Sr4AlTaO8 (space group Cmmm); r2SCAN; G: 80 GPa; Young's modulus of elasticity: 202 GPa